Computed values

Calculations on A-site-ordered perovskite DyCu3Fe4O12 with HSE yield a clamped-ion dielectric permittivity ε(∞) of 7.83, a n of 2.80, a double refraction of 0.000, a sub-gap reflectivity R of 0.224 and an electronic contribution to the polarizability of 33.1 Å³ per formula unit.
With r²SCAN and r²SCAN+rVV10, we obtain for defect chalcopyrite ZnIn2Te4 a clamped-ion dielectric permittivity ε(∞) of 8.73, an ionic dielectric constant of 2.92, a n of 2.95, a double refraction of 0.030, a sub-gap reflectivity R of 0.244 and an electronic contribution to the polarizability of 40.2 Å³ per formula unit.